Computed values

TmPdZn (P-62m) by DFT (r2SCAN) => bulk modulus 103 GPa
DyVO3 (Pnma) by DFT (r2SCAN) => bulk modulus 203 GPa
copper palladium fluoride CuPdF<sub>4</sub> (C2/m, #12) by DFT (r2SCAN) => volume 12.8 Å³ per atom
intermetallic Fe<sub>4</sub>Co<sub>3</sub> (R-3m, #166) by DFT (r2SCAN) => density 8.33 g cm⁻³, decomposition energy (negative if stable) 89 meV atom⁻¹, atomization energy per atom 4.80 eV per atom, density of states at the Fermi level 0.47 per eV per atom